First-principles data

[DFT (LDA)] 2H-MoSSe (P63mc, No. 186), two-dimensional crystal, 3 layers thick: cleavage energy Ecl = 0.38 J/m2
[r2SCAN+rVV10] Cu2Te (Cmcm, No. 63), two-dimensional crystal, 1L nanosheet (remark: doubtful): cleavage energy Ecl = 0.60 J/m2
[rVV10] ClIZr (C2/m, No. 12), two-dimensional crystal, 2 layers thick: cleavage energy Ecl = 0.36 J/m2
[rVV10] Al2Mg2S2Se3 (P-3m1, No. 164), two-dimensional crystal, 2 layers thick: cleavage energy Ecl = 0.31 J/m2